DFT results

[GFN1-xTB (tight binding)] orthorhombic WMoSe4 (Pmma, orthorhombic), -2% biaxial strain in the (100) plane: energy relative to the unstrained cell = 8.704 meV/atom, mean in-plane stress, positive in tension = -3.738 GPa
[non-SCC DFTB (tight binding)] alpha-quartz silica, -2% biaxial strain in the (0001) plane: energy relative to the unstrained cell = 2.419 meV/atom, mean in-plane stress, positive in tension = -1.655 GPa
[rigid-ion Morse (force field)] brookite titanium dioxide, -0.8% biaxial strain in the (010) plane: energy relative to the unstrained cell = 1.626 meV/atom, mean in-plane stress, positive in tension = -2.979 GPa
[PET-OMat-S (machine-learned potential)] L12 Ni3Pt, +2.25% biaxial strain in the (001) plane: energy relative to the unstrained cell = 8.852 meV/atom, mean in-plane stress, positive in tension = 4.949 GPa